Calculated properties

## monoclinic In3AlSbAs3 (space group Pm, no. 6)
r2SCAN+SOC results
ΔE_mix vs. Pmm2 In3AlAs4 and Pmm2 In3AlSb4: 16.70 meV atom⁻¹

## low-cristobalite GaPO4
r2SCAN results
min. optical phonon freq. at Γ (imag. as negative): 63.88 cm-1